First-principles data

PBEsol0 predicts that Sr6V4AsO15 (#160) has a theoretical largest spacing between adjacent energy levels near the Fermi level of 2.008 eV, a theoretical E_LUMO − E_HOMO of 0.000 eV and a maximum site-projected spin moment of 0.382 μ_B.

hybrid DFT (HSE06) gives the (001) surface of LiCaAs (P4/nmm) (13.7 Å film) a specific surface energy of 0.58 J/m².

hybrid DFT (HSE06) gives a neutral Sc interstitial in Sc3Si5 (P31m) (24-atom cell, Sc-rich) (remark: doubtful: it includes the strain energy of another functional's geometry) a formation energy E_f of 1.83 eV.

DFT (LDA) gives P replacing As (site 2 of 4) in Al3B3As4Sb2 (#156) (on 1 of 12 sublattice sites) a theoretical E_LUMO − E_HOMO of 0.000 eV.

r2SCAN0 predicts that GaO (#71) has a theoretical E_gap of 4.17 eV.

r2SCAN+D3(BJ) predicts that NbWTe4 (#8) has a mean density of states in a window of roughly ±0.2 eV centred on E_F of 0.465 states/eV per atom.

DFT-PBEsol predicts that the (010) face of NbTi5C6 (#12) (slab thickness = 9.2 Å) has a work function φ of 3.86 eV.

PET-MAD-S 1.6 (machine-learned potential) gives the (001) face of ordered SnAs0.8P0.2 (#139) (slab thickness = 14.2 Å) a specific surface energy of 0.47 J/m².

HISS+SOC predicts that WMo2S4Te2 (Cm) has a theoretical E_gap of 1.34 eV.

hybrid DFT (HSE06) predicts that Au replacing vanadium in L12 VCo3 (on 1 of 8 sublattice sites) has a substitution energy E_sub of 3.74 eV.

hybrid DFT (HSE06) gives the (110) face of RhPdZnGa (#99) (slab thickness = 10.7 Å) a mean density of states in a window of roughly ±0.2 eV centred on E_F of 0.267 states/eV per atom.

hybrid DFT (HSE06) gives a 2D form of Sn2InSbTe5 (#4) (2-layer slab) a theoretical minimum direct band gap of 1.205 eV.

vdW-DF-cx gives a neutral Sn monovacancy (site 1 of 3) in Rh6BSn4 (#194) (44-atom simulation cell) a mean density of states in a window of roughly ±0.4 eV centred on E_F of 0.461 states/eV per atom.

HISS predicts that a (001)-oriented film of Y6Ru5Ag (parent-cubic {110} orientation, with a thickness of about 7 Å) has a mean density of states in a window of roughly ±0.2 eV centred on E_F of 0.635 states/eV per atom.

DFT (r2SCAN) predicts that SrLa2AlO (#123) has a mean density of states in a window of roughly ±0.4 eV centred on E_F of 0.480 states/eV per atom.

DFT-PBEsol predicts that Rh5AgIn4 (P4/mmm) (remark: without LO-TO splitting) has a highest phonon wavenumber at q = 0 (without LO–TO splitting) of 205 cm-1.